Computed values

Sn2Sb2Te4Se in Cm, no. 8 was studied in DFT-PBEsol, where its excess enthalpy over a mechanical mixture of Cm Sn2Sb2Se5 and Cm Sn2Sb2Te5 equals 13.00 meV atom⁻¹.
Within LAK, Sn2Sb2Te3Se2 in Cm (remark: doubtful: it includes the strain energy of another functional's geometry) is found to have an excess enthalpy over a mechanical mixture of Cm Sn2Sb2Se5 and Cm Sn2Sb2Te5 of 22.33 meV atom⁻¹.
Sn2Sb2Te2Se3 in Cm, no. 8 was studied in MACE-MPA-0 (machine-learned potential) (remark: doubtful: the cell and its end members may not have kept one structure), where its excess enthalpy over a mechanical mixture of Cm Sn2Sb2Se5 and Cm Sn2Sb2Te5 equals 16.83 meV atom⁻¹.